Within SG4, substitutional Cd on the Ag site (next to 2 Ag, 4 Cu, 2 In and 3 Sn) in Ag3Cu2InSn2 (space group No. 6) (1 out of 12) (remark: doubtful: it includes the strain energy of another functional's geometry) is found to have a substitution energy of 0.26 eV.
the (11-20) Hg2Zn3Se3Te2 surface (space group No. 160) (slab thickness = 8.5 Å) was studied in MACE-MPA-0 (machine-learned potential), where its surface energy equals 0.11 J/m².
Within HSE06, Ta3NbV2C6 (space group No. 99) is found to have a density of states within about 0.4 eV of the Fermi level of 0.342 states/eV per atom.
The (010) surface of La2NiRuO6 (space group P21/c) (5.6 Å film) was studied in r2SCAN, where its mean distance to the nearest neighbour equals 2.014 Å, its distance between the film's outermost nuclei equals 4.926 Å and its shortest distance between two atoms equals 1.869 Å.